Simulation summary

At the PBEsol+DMFT at 600 K with a fixed double counting level, L12 CoNi3 (double counting: fixed, bands: pbesol, kelvin: 600) shows a magnetic-ion character at the poorer band edge in DMFT, set to 0 if gapless or if a wide band determines the gap of 0.00 %.

According to r2SCAN+U, Li4Mn3O8 (C2/m, #12) has a bulk elastic modulus of 115 GPa.

At the DFT (r2SCAN) level, BaN8Si6 (Imm2, #44) shows an enthalpy of formation of -1.32 eV/atom.

According to hybrid DFT (HSE06), Ga9Pd2Y3 (Immm, #71) has a calculated E_g of 0.00 eV.

At the r2SCAN+rVV10 level, Ba4Ti3O10 (Fmm2) shows an enthalpy of formation of -3.43 eV/atom.

At the hybrid DFT (HSE06) level, GeSeS (I212121) shows a calculated smallest valence-to-conduction band separation at the same k-point of 2.99 eV and a calculated energy gap including spin-orbit interaction of 2.84 eV.

At the DFT (r2SCAN) level, GaNd2Os2 (Immm, #71) shows a bulk elastic modulus of 111 GPa.

According to r2SCAN+U+rVV10, V6O5F19 (Cm) has a largest atomic magnetic moment of 0.74 Bohr magnetons, a magnetisation μ_0M of 0.00 T and an energy of the lowest non-ferromagnetic order relative to the ferromagnetic state of -3 meV per magnetic atom.

At the DFT (r2SCAN) level, Ho2NiSi (100) (P21/m, #11) (no spin) shows a surface energy σ of 0.93 J/m².

According to DFT (r2SCAN), N4ScTi3 (R-3m, #166) has an ω_log (r2SCAN) of 34.4 meV, a defect-free London length λ_L with the r2SCAN functional of 45 nm, a r2SCAN superconducting coherence length in the clean limit of 84 nm, a Fermi-surface variation of the superconducting energy gap Δ calculated with r2SCAN of 38 % and a twice the first moment of the Eliashberg function α²F(ω) in r2SCAN of 1102 meV².

According to DFT (r2SCAN), Co21Ge2B6 (Fm-3m) has a cell volume per atom of 9.7 Å^3/atom.

At the DFT (r2SCAN) level, Na2MoO4 (Fd-3m) shows an enthalpy of formation of -2.24 eV/atom. Experimentally, it has a formation enthalpy of -1466 kJ/mol (298 K).